First-principles data

Compound  Space group  Case  Theory  Remark  Bulk modulus [GPa]
In2BiSe  P4/mmm, no. 123  -  DFT (PBEsol)  -  54
MgHg3Te4  P-4m2, no. 115  -  PET-OMat-S (machine-learned potential)  -  33
VPt2SSe5  P3m1  -  rVV10  -  53
BiO2  C2/c, no. 15  -  PET-OMat-S (machine-learned potential)  -  66
ZrNbIr10  C2/m, no. 12  -  PET-MAD-S 1.6 (machine-learned potential)  -  257
PbCdF4  P4/mmm  -  DFT (r2SCAN)  -  94
SnSi4C5  Cm, no. 8  -  PET-OMat-S (machine-learned potential)  -  184
MgMnSi  P4/nmm, no. 129  -  DFT (PBEsol)  -  103
HfTaAl  P63/mmc, no. 194  -  DFT (r2SCAN)  -  152
SrClI  C2/m  -  r2SCAN+D3(BJ)  -  23
SrSnS2  Pmc21, no. 26  -  PET-OMAD-S (machine-learned potential)  -  44
HfZrOsCo  F-43m, no. 216  -  DFT (r2SCAN)  -  182
YCo2Sb2  I4/mmm  -  DFT (r2SCAN)  -  108
ZrRuFeSn  F-43m, no. 216  -  optPBE-vdW  -  177
LaAuAl  C2/m, no. 12  -  DFT (PBEsol)  -  55
Ca2ScAg4Ge3  P-4m2, no. 115  -  hybrid DFT (HSE06)  -  66
Al2Fe3Ge  R-3m, no. 166  -  PET-OMat-S (machine-learned potential)  not the ground state  134
RbVN2  Fd-3m  -  SG4  -  109
Pt2Pd3Ni3  Pmmm, no. 47  at the lattice parameters of Fe2Pd3Ni3  DFT (r2SCAN)  doubtful  291
RbK2Cu3P2  R-3m, no. 166  -  DFT (PBEsol)  -  30
Nb2TaAu2  I4/mmm  -  DFT (r2SCAN)  -  193
Si6H12N3OP  R3m, no. 160  -  rVV10  -  12
U2NiCdSn2  P-6m2, no. 187  -  PET-OMat-S (machine-learned potential)  -  83
CoP2O6  P-31m, no. 162  at the lattice parameters of CoAs2O6  DFT (r2SCAN)  -  102